Computed values

We ran r2SCAN meta-GGA on Hf2TiNbN4 (space group I-4m2) and found that its formation energy from the elements is -1.7 eV atom⁻¹.
We ran r2SCAN meta-GGA on Ag3AsSe4 (space group I-42m) and found that its formation energy from the elements is -0.1 eV atom⁻¹.
We ran r2SCAN meta-GGA on Li3In7 (space group P6_3mc) and found that its formation energy from the elements is -0.1 eV atom⁻¹.
We ran r2SCAN meta-GGA on LaTa2O5N (space group P4/mmm) and found that its formation energy from the elements is -3.0 eV atom⁻¹.
We ran r2SCAN+rVV10 on LiW3Te3 (space group P6_3/m) and found that its formation energy from the elements is -0.2 eV atom⁻¹.
When ordered TlIn1.5Ga1.5Te7 (space group I-4) is calculated with r2SCAN meta-GGA, the formation energy from the elements is -0.4 eV atom⁻¹.
When defect chalcopyrite HgGa2S4 is calculated with r2SCAN+rVV10, the formation energy from the elements is -0.7 eV atom⁻¹.
When BaBi3O4TeI (space group Pmn2_1) is calculated with r2SCAN meta-GGA, the formation energy from the elements is -1.5 eV atom⁻¹.
We ran r2SCAN meta-GGA on ReIrBe2 (space group Fm-3m) and found that its formation energy from the elements is -0.1 eV atom⁻¹.
We ran r2SCAN meta-GGA on Li2BC11 (space group Pmm2) and found that its formation energy from the elements is -0.1 eV atom⁻¹.
We ran vdW-DF-cx on Bi3Te4 (space group R-3m) and found that its formation energy from the elements is -0.2 eV atom⁻¹.
We ran r2SCAN meta-GGA on Mg3Rh4Al (space group R-3m) and found that its formation energy from the elements is -0.7 eV atom⁻¹.
When ordered MgIn0.25Ga0.75SbSe (space group Pm) is calculated with r2SCAN+rVV10, the formation energy from the elements is -0.8 eV atom⁻¹.
We ran r2SCAN+rVV10 on Cs2PtIr2Te6 (space group P-31m) and found that its formation energy from the elements is -0.6 eV atom⁻¹.
We ran r2SCAN+rVV10 on Bi2SnS4 (space group P6_3mc) and found that its formation energy from the elements is -0.4 eV atom⁻¹.
When Sr2MgH4F2 (space group C2/m) is calculated with r2SCAN meta-GGA, the formation energy from the elements is -1.6 eV atom⁻¹.
When RaSnSeS2 (space group Pnma) is calculated with HSE06+D3, the formation energy from the elements is -1.3 eV atom⁻¹.
We ran r2SCAN meta-GGA on WMo2Tc3Al (space group P4_2/mmc) and found that its formation energy from the elements is -0.1 eV atom⁻¹.
We ran r2SCAN meta-GGA on Be2VN3 (space group Cc) and found that its formation energy from the elements is -1.1 eV atom⁻¹.
When ScIn4S6 (space group C2/m) is calculated with DFT (PBEsol), the formation energy from the elements is -0.8 eV atom⁻¹.
We ran r2SCAN+U on VBO4 (space group P2/c) and found that its formation energy from the elements is -2.4 eV atom⁻¹.
We ran r2SCAN meta-GGA on Pb2Sb2O7 (space group I4_1md) and found that its formation energy from the elements is -1.4 eV atom⁻¹.
We ran r2SCAN meta-GGA on LaPtAl3 (space group I4mm) and found that its formation energy from the elements is -0.9 eV atom⁻¹.
We ran r2SCAN+U on MoO3 (space group I4/m) and found that its formation energy from the elements is -1.8 eV atom⁻¹. In the lab, MoO3 (molybdite, Pnma) shows a formation enthalpy of -745.2 kJ/mol (298 K).